First-principles data

| Crystal | Space group | Method | Result | experimental value |
|---|---|---|---|---|
| CsAgHgSe2 | Cmme | r²SCAN+rVV10 | energy above the ground-state hull 33 meV per atom; cohesive energy Ec 2.65 eV per atom; density 6.55 g/cc; DFT+SOC formation energy -0.636 eV per atom | - |
| orthorhombic Nb6TaTi | Amm2 | r²SCAN | principal component of the electric field gradient at the titanium site 0.64 ×10²¹ V/m²; EFG asymmetry parameter η at the Ti site 0.37; absolute value of eQV_zz/h at the titanium nucleus 3.81 MHz; highest nuclear quadrupole resonance frequency of titanium 0.804 MHz; principal component of the electric field gradient at the tantalum site 1.09 ×10²¹ V/m²; EFG asymmetry parameter η at the Ta site 0.05 | - |
| La2NiSiN | P21/m | r²SCAN | ε1 at 633 nm 5.0; absorptive part ε2 of the complex permittivity for 633 nm light 9.9 | - |
| NiPdCu2 | P4/mmm | r²SCAN | ħω_p 4.85 eV; RMS Fermi velocity 4.27 ×10⁵ m/s; ρλ 10.4 ×10⁻¹⁶ Ω m²; lowest plasma frequency ωp 4.50 eV; maximum Drude plasma frequency 5.50 eV; best-axis ρλ 8.98 ×10⁻¹⁶ Ω m² | - |
| tetragonal Sn6Ca10F | I-42m | r²SCAN | unscreened plasma energy of the conduction electrons 1.12 eV; minimum unscreened plasma energy over polarizations 0.99 eV; energy of the lowest-lying plasmon 11.43 eV; solar absorptivity of the opaque material 56 %; light transmittance τv of a 10 nm layer 19 %; spectral extent of optical hyperbolicity 0.00 eV | - |
| Na2Ti2Bi2O | I4/mmm | r²SCAN | absolute value of eQV_zz/h at the titanium nucleus 27.3 MHz; highest nuclear quadrupole resonance frequency of titanium 5.81 MHz; principal component of the electric field gradient at the bismuth site -11.6 ×10²¹ V/m²; EFG asymmetry parameter η at the Bi site 0.02; absolute value of eQV_zz/h at the bismuth nucleus 118 MHz; highest nuclear quadrupole resonance frequency of bismuth 19.7 MHz | - |
| K3ClF2 | Immm | r²SCAN+rVV10 | K 3p electron count per atom (filled states) 6.0; K 3p-band center vs. VBM (occupied states) -10.42 eV; Cl 3p electron count per atom (filled states) 5.8; Cl 3p-band center vs. VBM (occupied states) -0.49 eV; F 2p electron count per atom (filled states) 5.9; F 2p-band center vs. VBM (occupied states) -0.80 eV | - |
| monoclinic Mo2GaCuO8 | C2/c | HSE | calculated electronic band gap 1.2 eV | - |
| tetragonal Mg2Ca | I4/mmm | r²SCAN | ΔEf -0.1 eV per atom | Mg2Ca (Laves phase, P63/mmc): formation enthalpy = -40.2 kJ/mol, or -0.139 eV/atom (298 K, Sn solution calorimetry) |
| monoclinic UInNa2Cl8 | P2/m | r²SCAN+U | electron effective mass me* along the b direction 0.54 m0; me* (3° from [101]) 0.73 m0; effective electron mass m*e (∥ [10−1]) 1.9 m0 | - |
| monoclinic CuCeBr6 | C2/m | r²SCAN+rVV10 shifted to the HSE06 gap | calculated absorption onset relative to the band gap 0.19 eV; photon energy hν at the 10 per micron onset of direct absorption 2.11 eV; direct optical absorption coefficient α at λ = 589 nm 8.9 per μm; limiting efficiency of a 0.5-micrometre-thick solar cell based on the direct absorption spectrum 20.2 % | - |
| triclinic RhCuCl4 | P-1 | r²SCAN+rVV10 | ΔEf -0.8 eV per atom | - |